Calculated properties

| Crystal | Symmetry | Theory | Result |
|---|---|---|---|
| ZnLi₄H₆ | Cc | r2SCAN + spin-orbit coupling | valence spin splitting 5 meV; conduction spin splitting 3 meV |
| ScMgCsF₆ | Imma | r2SCAN + spin-orbit coupling | valence spin splitting 0.00 meV; valence spin splitting coefficient α 0.00 eV Å; conduction spin splitting 0.00 meV; conduction spin splitting coefficient α 0.00 eV Å |
| Rb3Ir2H9 | P63/mmc | r2SCAN + spin-orbit coupling | valence spin splitting 0.00 meV; valence spin splitting coefficient α 0.00 eV Å; conduction spin splitting 0.00 meV; conduction spin splitting coefficient α 0.00 eV Å |
| ZnYAsO | R3̄m | r2SCAN + spin-orbit coupling | valence spin splitting 0.00 meV; valence spin splitting coefficient α 0.00 eV Å; conduction spin splitting 0.00 meV; conduction spin splitting coefficient α 0.00 eV Å |